Simulation summary

## CdAlSbSe in R3m, Sn substituting for Sb, 1 in 16
GAM results
remark: doubtful
net spin magnetisation per cell: 0.494 μB
max. atomic spin moment m_s: 0.062 μB

## Cd₃AsI₃ in Pm, tin atom occupying an arsenic lattice site, 1 of 4 replaced
r2SCAN results
net spin magnetisation per cell: 1 μB
max. atomic spin moment m_s: 0.186 μB